Computed values

Within DFT (r2SCAN), monoclinic calcium tantalum niobium nitride (Ca4Ta3NbN8) (P2/m, monoclinic) is found to have a mass per unit volume of 7.82 g/cm^3, a decomposition energy ΔE_d (compound minus competing phases) of 23 meV per atom, a cohesive energy of 6.23 eV/atom and a total DOS at the Fermi energy of 0.29 per eV per atom.